When Pa2Pu3ZrN6 (C2/m) is calculated with r²SCAN, the Zr–N nearest-neighbor distance is 2.33 Å, the Pa–N nearest-neighbor distance is 2.37 Å and the Pu–N nearest-neighbor distance is 2.52 Å.
We ran r2SCAN+rVV10 on CsAuPuTe3 (P21/m) and found that its Au–Te nearest-neighbor distance is 2.73 Å, its Pu–Te nearest-neighbor distance is 3.04 Å and its Cs–Te nearest-neighbor distance is 3.80 Å.